Computed values

r2SCAN+rVV10 gives trigonal Si4BC4S (P-3m1, trigonal) a calculated band gap of 1.23 eV. r2SCAN+rVV10 predicts that orthorhombic K4PdP2Cl2 (Ima2, orthorhombic) has a magnetic moment of 0.00 μB per atom.